Simulation summary

clean Co(0001), ordered monolayer of the phosphonic acid C4H11O3P (R-PO(OH)2 → RPO3* + H2, R = butyl), packing density 3.81 molecules/nm², 1 per supercell / rev-vdW-DF2 (remark: this kind of calculation missed its lab check; such changes were mostly too negative) / work function difference (coated minus uncoated): -0.87 eV
bare (0001) surface of α-Al₂O₃, ordered monolayer of the phosphonic acid C18H39O3P (R-PO(OH)2 → RPO3H* + H*, R = octadecyl, H* on a surface anion), packing density 2.56 molecules/nm², 1 per supercell / rev-vdW-DF2 (remark: this kind of calculation missed its lab check; such changes were mostly too negative; protons moved, so the layer isn't quite the equation's product; includes a rearrangement of the surface) / Φ_coated − Φ_uncoated (step in E_vac at zero band bending): -0.33 eV
TiO₂ (anatase, (101) surface, no adsorbates), ordered monolayer of the phosphonic acid C2H7O3P (R-PO(OH)2 → RPO3H* + H*, R = ethyl, H* on a surface anion), packing density 2.58 molecules/nm², 1 per supercell / r²SCAN+rVV10 on rev-vdW-DF2 geometries (remark: this kind of calculation missed its lab check; such changes were mostly too negative) / Φ_coated − Φ_uncoated (step in E_vac at zero band bending): -1.59 eV
bare (1̄11) surface of the monoclinic polymorph of ZrO₂, ordered monolayer of the phosphonic acid C4H11O3P (R-PO(OH)2 → RPO3H* + H*, R = butyl, H* on a surface anion), packing density 2.25 molecules/nm², 1 per supercell / rev-vdW-DF2 (remark: this kind of calculation missed its lab check; such changes were mostly too negative; protons moved, so the layer isn't quite the equation's product) / Φ_coated − Φ_uncoated (step in E_vac at zero band bending): -1.04 eV
bare (1̄11) surface of the monoclinic polymorph of HfO₂, ordered monolayer of the thiol C6HF5S (R-SH → RS* + H*, R = pentafluorophenyl, H* on a surface anion), packing density 2.29 molecules/nm², 1 per supercell / r²SCAN+rVV10 on rev-vdW-DF2 geometries (remark: this kind of calculation missed its lab check; such changes were mostly too negative) / Φ_coated − Φ_uncoated (step in E_vac at zero band bending): 0.21 eV
α-cristobalite SiO2(101) with 4.9 single silanols per nm², ordered monolayer of the silanetriol C11H26O3Si (O-H* + R-Si(OH)3 → O-Si(OH)2R* + H2O, R = undecyl), 2.45 molecules per nm², 1 per cell / r²SCAN+rVV10 on rev-vdW-DF2 geometries (remark: this kind of calculation missed its lab check; such changes were mostly too negative; the silanes aren't cross-linked) / Φ_coated − Φ_uncoated (step in E_vac at zero band bending): 0.00 eV
bare Ru(0001), ordered monolayer of the phosphonic acid C10H6F17O3P (R-PO(OH)2 → RPO3* + H2, R = 1H,1H,2H,2H-perfluorodecyl), 2.65 molecules per nm², 1 per cell / BEEF-vdW on rev-vdW-DF2 geometries (remark: this kind of calculation missed its lab check; such changes were mostly too negative) / work function difference (coated minus uncoated): 0.90 eV
bare W(110), ordered monolayer of the phosphonic acid C6H7O3P (R-PO(OH)2 → RPO3H* + ½ H2, R = phenyl), 3.54 molecules per nm², 1 per cell / rev-vdW-DF2 (remark: this kind of calculation missed its lab check; such changes were mostly too negative) / work function difference (coated minus uncoated): -2.27 eV